DFT results

S substituting for Si at the coincidence interface of B20 CoSi(001) with O-terminated α-quartz SiO2(0001), substituting on the most open Si site, one solute atom per 1.54 nm², matched at 8:7 surface cells, rotated by 0°, SiO2 strained by 2.9% and 1.8% by r2SCAN meta-GGA (remark: not checked against measurements; an idealized interface, with no sites tried inside the SiO2; the partner has distorted; the host has moments that may be an artifact; the interface was relaxed in a higher electronic state; the solute relaxes over 1 Å off that site) -> solute binding energy relative to a substitutional site in bulk CoSi, negative if bound -2.23 eV
Cl substituting for Si at the coincidence interface of B20 CoSi(001) with Ti-terminated TiN(111), substituting on the most open Si site, one solute atom per 1.15 nm², matched at 6:15 surface cells, rotated by 0°, TiN strained by 1.5% and -2.4% by r2SCAN meta-GGA (remark: not checked against measurements; an idealized interface, with no sites tried inside the TiN; may not be fully relaxed; the host has moments that may be an artifact; the interface was relaxed in a higher electronic state) -> solute binding energy relative to a substitutional site in bulk CoSi, negative if bound -2.75 eV